First-principles data

Calculations on Pb4Cu(SO4)2(OH)6 (P-1) with r2SCAN and HSE06 yield a high-frequency dielectric constant ε_∞ of 3.35, an ionic dielectric constant of 12.3, an index of refraction of 1.83, an optical anisotropy Δn of 0.056, a below-gap reflectance of 0.086 and an electronic polarizability α_e of 34.7 Å³ per formula unit. As measured, it has a refractive index of 1.927 (chenite, single crystal, at 589 nm, greatest principal value).

Calculations on Cs3Mo2Cl9 (P63/mmc) with DFT-HSE06 yield a high-frequency dielectric constant ε_∞ of 3.05, an index of refraction of 1.75, an optical anisotropy Δn of 0.083, a below-gap reflectance of 0.074 and an electronic polarizability α_e of 39.6 Å³ per formula unit.

Calculations on NaGaBr4 (Pnma) with r2SCAN and r2SCAN+rVV10 yield a high-frequency dielectric constant ε_∞ of 2.99, an ionic dielectric constant of 3.71, an index of refraction of 1.73, an optical anisotropy Δn of 0.019, a below-gap reflectance of 0.071 and an electronic polarizability α_e of 17.6 Å³ per formula unit.

Calculations on Ba₂Ag₂ZnO₂Se₂ (No. 64) with DFT-r2SCAN (remark: has imaginary modes) yield a high-frequency dielectric constant ε_∞ of 6.14, an index of refraction of 2.48, an optical anisotropy Δn of 0.019, a below-gap reflectance of 0.181, an electronic polarizability α_e of 27.9 Å³ per formula unit and an ω_LO,max of 609 1/cm.

With DFT-HSE06, we obtain for BaTaF₇ (No. 205) a high-frequency dielectric constant ε_∞ of 2.43, an index of refraction of 1.56, an optical anisotropy Δn of 0.000, a below-gap reflectance of 0.048 and an electronic polarizability α_e of 9.36 Å³ per formula unit.

With r2SCAN and HSE06, we obtain for Ba₂CuF₆ (No. 139) a high-frequency dielectric constant ε_∞ of 2.50, an ionic dielectric constant of 11.9, an index of refraction of 1.58, an optical anisotropy Δn of 0.003, a below-gap reflectance of 0.051 and an electronic polarizability α_e of 10.7 Å³ per formula unit.

With DFT-HSE06, we obtain for α-LiGaSiO₄ a high-frequency dielectric constant ε_∞ of 2.60, an index of refraction of 1.61, an optical anisotropy Δn of 0.020, a below-gap reflectance of 0.055 and an electronic polarizability α_e of 6.76 Å³ per formula unit.

With DFT-r2SCAN, we obtain for AgMoO₃F (No. 11) a high-frequency dielectric constant ε_∞ of 4.89, an ionic dielectric constant of 10.7, an index of refraction of 2.21, an optical anisotropy Δn of 0.391, a below-gap reflectance of 0.142 and an electronic polarizability α_e of 11.4 Å³ per formula unit.

With DFT-r2SCAN, we obtain for P₂SeO₇ (No. 205) (remark: has imaginary modes) a high-frequency dielectric constant ε_∞ of 3.63, an index of refraction of 1.90, an optical anisotropy Δn of 0.000, a below-gap reflectance of 0.097, an electronic polarizability α_e of 15.1 Å³ per formula unit and an ω_LO,max of 1218 1/cm.

With r2SCAN+U and HSE06, we obtain for NiIn2SnO6 (R3) a high-frequency dielectric constant ε_∞ of 4.20, an ionic dielectric constant of 6.89, an index of refraction of 2.05, an optical anisotropy Δn of 0.046, a below-gap reflectance of 0.118 and an electronic polarizability α_e of 14.6 Å³ per formula unit.

Calculations on RbSrPO4 (Pnma) with DFT-HSE06 yield a high-frequency dielectric constant ε_∞ of 2.69, an index of refraction of 1.64, an optical anisotropy Δn of 0.003, a below-gap reflectance of 0.059 and an electronic polarizability α_e of 8.84 Å³ per formula unit.

Calculations on MnN2O2 (P21/m) with DFT-HSE06 yield a high-frequency dielectric constant ε_∞ of 3.42, an index of refraction of 1.85, an optical anisotropy Δn of 0.625, a below-gap reflectance of 0.089 and an electronic polarizability α_e of 8.24 Å³ per formula unit.